{"compound": "Hf2Ta3Ru", "space_group": "P63/mmc, hexagonal", "method": "r²SCAN", "average volume of hafnium atoms by Bader partitioning [Å^3]": 15.8, "average volume of tantalum atoms by Bader partitioning [Å^3]": 19.6, "average volume of ruthenium atoms by Bader partitioning [Å^3]": 23.1}
{"compound": "Lu2NS", "space_group": "P63/mmc, hexagonal", "method": "r²SCAN", "average volume of lutetium atoms by Bader partitioning [Å^3]": 13.3, "average volume of nitrogen atoms by Bader partitioning [Å^3]": 15.3, "average volume of sulfur atoms by Bader partitioning [Å^3]": 23.1}